{"compound": "cluster of 3 Nb atoms on the clean W termination of WC(0001)", "system": "minimum-energy configuration found, non-reacted with the surface", "method": "DFT-PBEsol", "remark": "the same calculation in r2SCAN+rVV10 missed its lab check", "binding energy per atom relative to isolated adatoms (positive = bound) [eV]": 0.47, "detachment energy of one atom to an isolated adatom [eV]": 0.73, "formation energy per atom with respect to bulk metal [eV]": 0.75}
{"compound": "the gas-phase ligand exchange Rh(EtCp)(CO)2 + AlH3 → RhH(CO)2 + AlH2(EtCp)", "method": "ωB97M-V//ωB97X-D3(BJ)", "remark": "not checked against measurements", "relative enthalpy ΔH of the singlet TS in step 2 of 2 at 298 K (separated reactants as zero) [kJ/mol]": -36.4}
{"compound": "ordered Hf₀.₅Zr₀.₅O₂", "space_group": "Pc", "system": "N–Al complex (N_O–Al_Hf), polar orthorhombic phase, Hf and Zr in alternate (001) planes, charge -1, spin 1/2, on the O site with 2 Hf and 1 Zr at a mean 2.11 Å, about C1 symmetry, nucleus: O with 2 Zr at 2.04 to 2.14 Å and 1 Hf at 2.13 Å, 2.89 Å from the atom with the most spin", "method": "DFT-HSE06", "remark": "this charge is never the stable one", "p contribution to the site's PAW-sphere spin magnetisation [electrons]": 0.015}
{"compound": "InGaZnO₄ quenched into the amorphous state at 3 K ps⁻¹", "system": "In atom (bonded to 4 O and 1 H; to 5 O without the defect; 1.88 Å from the defect) at an O vacancy holding one H (charge +1; as H on metal; the missing O was bonded to 1 In, 1 Ga and 1 Zn; nearest metals Zn at 1.8 Å, In at 2.0 Å, Ga at 2.5 Å, Ga at 3.3 Å and In at 3.7 Å)", "method": "HSE06 on r2SCAN geometries", "remark": "such values missed their lab check, which had only other elements; a learned potential made the glass", "¹¹⁵In C_Q [MHz]": -135}
{"compound": "amorphous SiO2 of ordinary density, built by bond switching", "system": "one HF molecule, at one cell's bottleneck, in a ring of 8 Si and 8 O atoms, centred 1.98 Å from the nearest atom of the undisturbed glass, closest contact H to O 1.60 Å, at the transition state", "method": "r2SCAN+rVV10", "remark": "the glass is a bond-switching model", "highest harmonic eigenfrequency of the guest with the glass immobilised [cm^-1]": 3550, "harmonic vibrational frequency of the guest's 2nd highest mode with the glass atoms frozen [cm^-1]": 800, "3rd highest guest harmonic frequency in the frozen-host approximation [cm^-1]": 630, "guest harm. vib. freq. (4th highest, glass fixed) [cm^-1]": 280, "guest harm. vib. freq. (5th highest, glass fixed) [cm^-1]": 130}
{"compound": "solid Gd(C5Me5)2(C6H8N) (C6H8N has SMILES Cc1ccc(C)[n-]1)", "system": "molecular crystal, space group P21/c, 4 formula units per primitive cell, hypothetical packing copied from the Y analogue", "method": "rev-vdW-DF2", "remark": "this method missed its lab check on differences between like compounds; this functional's sublimation energies depend on the pseudopotentials", "sublimation energy excluding zero-point and thermal contributions [kJ/mol]": 151.4, "enthalpy of sublimation at 298 K, estimated as the static sublimation energy minus 2RT [kJ/mol]": 146.5, "cohesive energy of the crystal relative to unrelaxed molecules [kJ/mol]": 158.2, "intramolecular energy change on going from the crystal conformation to the relaxed gas-phase conformation [kJ/mol]": -6.8}
{"compound": "the gas-phase dissociation Ru(CO)2(tBu-dad) → Ru(CO)2 + tBu-dad", "system": "tBu-dad: 1,4-di-tert-butyl-1,4-diazabutadiene", "method": "B2GP-PLYP-D3(BJ)//ωB97X-D3(BJ)", "remark": "not checked against measurements; a ground state's spin is unsure", "energy required to break the bond at T = 0 K [eV]": 2.76}
{"compound": "fifth transition state in the aqueous cleavage of the Si-N bond of Si(NH2)F2-N(SiH3)2 (a cluster model of silicon nitride) by H2PO4⁻", "system": "3 further explicit waters, etchant at 1 mol/L, associative path; at this point: H transfer", "method": "B3LYP-D4/C-PCM", "interatomic distance r(Si-N) for the bond to the departing group [Å]": 1.925, "imaginary-mode frequency νi (magnitude) [cm^-1]": 999}
{"compound": "CH₂ adsorbed on Ru(0001) precovered with 1.3 cod per nm²", "system": "1.59 nm² cell, cod: 1,5-cyclooctadiene", "method": "RPBE//rev-vdW-DF2", "remark": "the same calculation in rev-vdW-DF2 missed its lab check on clean surfaces; the clean surface's cell may differ in width", "ΔE_ads relative to the clean surface (positive = weaker adsorption) [eV]": 0.06}
{"compound": "pristine β-Si₃N₄(0001)", "system": "C atom (bonded to 2 C and Co) of intact adsorbed dicobalt hexacarbonyl tert-butylacetylene, at a coverage of 0.67/nm²", "method": "r2SCAN ΔSCF on r2SCAN+rVV10 geometries", "remark": "its lab check passed, but had no case like this; the surface is metastable, as it has a lower form; partly dissociated, with a bond stretched by over 18%; at best metastable, as a reacted form is lower; a bond of the surface opens", "binding energy Eb of the carbon 1s level with respect to the vacuum level of the surface without adsorbates (calibrated to one measured line) [eV]": 288.39}
{"compound": "gas-phase dissociative ionization e⁻ + SbMe2(NEtMe) → SbMe2 + NEtMe⁺ (rearranged) + 2 e⁻", "method": "CCSD(T)//ωB97X-D3(BJ)", "remark": "not checked against measurements", "thermochemical threshold at 0 K [eV]": 7.50}
{"compound": "monoclinic HfO₂", "system": "vacancy–Lu complex (V_O–Lu_Hf), charge 0, spin 1/2, on the O site with 3 Hf at a mean 2.08 Å, about C1 symmetry, nucleus: Lu with 6 O at 2.13 to 2.27 Å, part of the defect, 4.05 Å from the atom with the most spin", "method": "DD-PBE0 on HSE06 geometries", "remark": "the isotropic part lacks core polarization", "isotropic hyperfine constant a_iso of lutetium-175 [MHz]": 294, "anisotropic ¹⁷⁵Lu hyperfine constant b (A∥ = a + 2b) [MHz]": 24.1}
{"compound": "AlN", "system": "C–C complex (C_N–C_N), charge -1, spin 1/2, about Cs symmetry, nucleus: Al with 3 N at 1.90 to 1.91 Å and 1 C at 1.96 Å, 4.71 Å from the atom with the most spin", "method": "r2SCAN on HSE06 geometries", "net unpaired spin inside the atomic Voronoi polyhedron [electrons]": 0.049}
{"compound": "initially bare cubic TaN(100), then modified (added Cl: 5.2 per nm²)", "system": "recoil ejection of Cl from the surface, PKA: outermost Cl with 1 Cl–Ta bond to the surface, E_PKA = 4.47 eV, direction: outward normal, cell: 0.77 nm², temperature: 0 K, one trajectory", "method": "r2SCAN molecular dynamics", "restoring force on Cl at 10.61 fs [eV/Å]": 2.46, "restoring force on Cl at 23.85 fs [eV/Å]": 2.07, "restoring force on Cl at 40.07 fs [eV/Å]": 1.28, "restoring force on Cl at 59.72 fs [eV/Å]": 0.68, "restoring force on Cl at 82.17 fs [eV/Å]": 0.31}
{"compound": "gas-phase ion-pair formation e⁻ + SiBr(NMe2)3 → SiBr(NMe2)2⁻ + NMe2⁺ (rearranged) + e⁻", "method": "ωB97M-V//ωB97X-D3(BJ)", "remark": "not checked against measurements", "thermochemical threshold at 0 K [eV]": 8.10}
{"compound": "O₃-adsorbed slab of hydroxylated tetragonal SrTiO₃(001), SrO-ended, with 3.3/nm² OH bridging pairs of Sr and 3.3/nm² lattice OH", "system": "coverage 0.83 per nm², reacted: split into O2 (on Sr) and O (on O and Sr), 1 O-O bond opened", "method": "HSE06-D3//r2SCAN+rVV10", "remark": "not checked against measurements; the real surface's reconstruction is left out; the surface is metastable, as it has a lower form; other products may be lower", "energy of reactive adsorption from the gas phase, negative for exothermic adsorption [eV]": -1.04}
{"compound": "clean (101̄0)-oriented GaN surface", "system": "surface Ga atom (bonded to 3 N, and to C of the adsorbate; 0.1 Å above the adsorbate-free surface's top heavy atom; one of 2 alike) beside intact adsorbed hexafluorobutadiene, at a coverage of 1.01/nm²", "method": "HSE06 ΔSCF on r2SCAN+rVV10 geometries", "remark": "its lab check passed, but had no case like this", "EB(Ga 2p3/2) − EB(substrate Ga 2p3/2) [eV]": 0.34}
{"compound": "unfunctionalized TiN(100)", "system": "ordered monolayer of the carboxylic acid C19H38O2 (R-COOH → RCOO* + ½ H2, R = octadecyl), 3.74 × 10¹⁴ molecules/cm², 1 per cell", "method": "rev-vdW-DF2", "number of tail bonds in the gauche conformation [per cell]": 0, "average number of bonds to the surface [per molecule]": 2, "mean bond length between adsorbate O and surface Ti [Å]": 2.08}
{"compound": "F-terminated wurtzite ZnO(101̄0) with 11.9 F/nm²", "system": "ligand transfer F* + Al(CH3)2(OCH3) → OCH3* + AlF(CH3)2, which hands OCH3 to a top Zn atom (originally bonded to 4 F and 1 O), 1.34 nm² surface cell", "method": "r2SCAN+rVV10", "remark": "not checked against measurements; the surface is metastable, as it has a lower form", "reactant adsorption energy before reaction (negative means binding) [eV]": -2.49}
{"compound": "amorphous ternary oxide containing indium and zinc in a mole ratio of 1 to 2", "system": "O atom (bonded to 2 In and 2 Zn; 2.42 Å from the defect) at an O vacancy (charge +2; the missing O was bonded to 2 In and 2 Zn; nearest metals Zn at 2.1 Å, Zn at 2.3 Å, In at 2.4 Å, In at 2.4 Å and Zn at 2.8 Å)", "method": "HSE06 on r2SCAN geometries", "remark": "such values missed their lab check; a learned potential made the glass; includes a lasting rearrangement of the glass", "nuclear quadrupole coupling constant C_Q of ¹⁷O [MHz]": -3.72}
{"compound": "reaction Rh(acac)(cod)* → Rh(acac)* + cod* on Rh(111) precovered with 7.6 O per nm²", "system": "1.57 nm² cell, acac: acetylacetonate, cod: 1,5-cyclooctadiene", "method": "optB88-vdW//rev-vdW-DF2", "remark": "the same calculation in rev-vdW-DF2 missed its lab check on clean surfaces' barriers; the layer has a lower arrangement that the search missed; the layer rearranges into a higher form than its reference, and a lower one may exist; the search may have missed a lower arrangement of the layer; only an estimate, as no saddle converged", "transition-state energy relative to the gas-phase reactant [eV]": -0.67}
{"compound": "extra H atom at an interstitial site near the amorphous Al₂O₃/amorphous SiO₂ interface", "system": "host a-SiO₂, depth from interface 1: 3.6 Å, bonded neighbors: 1 O at q = +1, 1 Si at q = -1", "method": "TASK", "remark": "one site in one model; shallow levels aren't counted; its depth differs with its charge", "equilibrium charge state for EF = E_VBM of a-Al₂O₃ [e]": 1, "equilibrium charge state at EF = EC in a-Al₂O₃ [e]": -1}
{"compound": "O vacancy with added H near the interface of orthorhombic Hf₀.₅Zr₀.₅O₂(100) on amorphous SiO₂", "system": "1.8 Å from interface 1, on the orthorhombic Hf₀.₅Zr₀.₅O₂ side", "method": "DFT-HSE06", "remark": "one site in one model; the passivant doesn't stay bonded at the defect; a nearby site is lower; a lower state of another sort isn't counted; includes a wider rearrangement of the stack; its depth differs with its charge; this method missed its lab check", "ε(+3/+1) above the valence band of orthorhombic-phase Hf₀.₅Zr₀.₅O₂ [eV]": 3.45}
{"compound": "Ta2N", "space_group": "P-31m", "system": "K migration by the vacancy mechanism, on Ta's site, paired with a vacancy of Ta", "method": "optB86b-vdW on r2SCAN geometries", "remark": "the same calculation in r2SCAN missed its lab check", "extrinsic diffusion activation energy (fixed vacancy concentration) [eV]": 3.47}